Calculated properties

Compound & Symmetry & Case & Functional & AMSET-calculated hole mobility μh at room temperature [cm2/V·s] & Second-best-axis μp at room temperature computed with AMSET [cm2/V·s] & Polar optical phonon (POP) fraction of intrinsic hole scattering at room temperature [%] & Fröhlich scattering rate for holes in the pristine material at room temperature [per ps] & AMSET carrier mobility at a p-type doping level of 10¹⁹ cm⁻³ and T = 300 K [cm2/V·s] & Hole conductivity σp from AMSET (10¹⁹ holes/cm³, 300 K) [S/cm] \\
\hline
Pb2TiGeO6 & I4mm & temperature: 300, bands: hse06, carriers: holes, doping: 19 & AMSET (r2SCAN's bands fitted to HSE06's, with spin-orbit coupling) & 35 & 44 & 77 & 63.8 & 59 & 94 \\